Calculated properties

When gaseous Al(OMe)2 (name: dimethoxoaluminium) is calculated with binary-encounter-Bethe (BEB) theory on Hartree-Fock orbitals with an ωB97M-V threshold (remark: not checked against measurements), the Maxwellian electron-impact ionization rate coefficient at Te = 2 eV is 4.2e-16 m³/s, the Maxwellian electron-impact ionization rate coefficient at Te = 3 eV is 2.7e-15 m³/s, the Maxwellian electron-impact ionization rate coefficient at Te = 5 eV is 1.5e-14 m³/s and the Maxwellian electron-impact ionization rate coefficient at Te = 10 eV is 7.6e-14 m³/s.

When gaseous Zr(OtBu)3 (name: tris(tert-butoxo)zirconium) is calculated with binary-encounter-Bethe (BEB) theory on Hartree-Fock orbitals with an ωB97M-V threshold (remark: not checked against measurements; Hartree-Fock's electronic state may differ from DFT's), the Maxwellian electron-impact ionization rate coefficient at Te = 2 eV is 1.6e-15 m³/s, the Maxwellian electron-impact ionization rate coefficient at Te = 3 eV is 8.5e-15 m³/s, the Maxwellian electron-impact ionization rate coefficient at Te = 5 eV is 4.9e-14 m³/s and the Maxwellian electron-impact ionization rate coefficient at Te = 10 eV is 2.6e-13 m³/s.

When gaseous SnCl3(NMe2) (name: trichloro(dimethylamido)tin) is calculated with binary-encounter-Bethe (BEB) theory on Hartree-Fock orbitals with an ωB97M-V threshold (remark: not checked against measurements), the Maxwellian electron-impact ionization rate coefficient at Te = 2 eV is 3.5e-16 m³/s, the Maxwellian electron-impact ionization rate coefficient at Te = 3 eV is 3.1e-15 m³/s, the Maxwellian electron-impact ionization rate coefficient at Te = 5 eV is 2.3e-14 m³/s and the Maxwellian electron-impact ionization rate coefficient at Te = 10 eV is 1.3e-13 m³/s.

When gaseous CrOCl4 (name: tetrachlorooxochromium) is calculated with binary-encounter-Bethe (BEB) theory on Hartree-Fock orbitals with an ωB97M-V threshold (remark: not checked against measurements; its ionization threshold is unsure; Hartree-Fock's electronic state may differ from DFT's; spin-contaminated), the Maxwellian electron-impact ionization rate coefficient at Te = 2 eV is 1.9e-16 m³/s, the Maxwellian electron-impact ionization rate coefficient at Te = 3 eV is 2e-15 m³/s, the Maxwellian electron-impact ionization rate coefficient at Te = 5 eV is 1.6e-14 m³/s and the Maxwellian electron-impact ionization rate coefficient at Te = 10 eV is 9.3e-14 m³/s.

When gaseous PtMe2(cod) (name: (1,5-cyclooctadiene)dimethylplatinum) is calculated with binary-encounter-Bethe (BEB) theory on Hartree-Fock orbitals with an ωB97M-V threshold (remark: not checked against measurements; Hartree-Fock's electronic state may differ from DFT's), the Maxwellian electron-impact ionization rate coefficient at Te = 2 eV is 9.9e-16 m³/s, the Maxwellian electron-impact ionization rate coefficient at Te = 3 eV is 7e-15 m³/s, the Maxwellian electron-impact ionization rate coefficient at Te = 5 eV is 4.2e-14 m³/s and the Maxwellian electron-impact ionization rate coefficient at Te = 10 eV is 2.1e-13 m³/s.

When gaseous GaHMeCl (name: chlorohydrido(methyl)gallium) is calculated with binary-encounter-Bethe (BEB) theory on Hartree-Fock orbitals with an ωB97M-V threshold (remark: not checked against measurements), the Maxwellian electron-impact ionization rate coefficient at Te = 2 eV is 1.8e-16 m³/s, the Maxwellian electron-impact ionization rate coefficient at Te = 3 eV is 1.7e-15 m³/s, the Maxwellian electron-impact ionization rate coefficient at Te = 5 eV is 1.2e-14 m³/s and the Maxwellian electron-impact ionization rate coefficient at Te = 10 eV is 6.5e-14 m³/s.

We ran binary-encounter-Bethe (BEB) theory on Hartree-Fock orbitals with an ωB97M-V threshold on gaseous TaCl4 (name: tantalum tetrachloride) (remark: not checked against measurements; Hartree-Fock's electronic state may differ from DFT's) and found that its Maxwellian electron-impact ionization rate coefficient at Te = 2 eV is 3.5e-16 m³/s, its Maxwellian electron-impact ionization rate coefficient at Te = 3 eV is 2.7e-15 m³/s, its Maxwellian electron-impact ionization rate coefficient at Te = 5 eV is 1.9e-14 m³/s and its Maxwellian electron-impact ionization rate coefficient at Te = 10 eV is 1.1e-13 m³/s.

When gaseous V(O)Me3 (name: trimethyloxovanadium) is calculated with binary-encounter-Bethe (BEB) theory on Hartree-Fock orbitals with an ωB97M-V threshold (remark: not checked against measurements; Hartree-Fock's electronic state may differ from DFT's), the Maxwellian electron-impact ionization rate coefficient at Te = 2 eV is 2.8e-16 m³/s, the Maxwellian electron-impact ionization rate coefficient at Te = 3 eV is 2.4e-15 m³/s, the Maxwellian electron-impact ionization rate coefficient at Te = 5 eV is 1.7e-14 m³/s and the Maxwellian electron-impact ionization rate coefficient at Te = 10 eV is 9.1e-14 m³/s.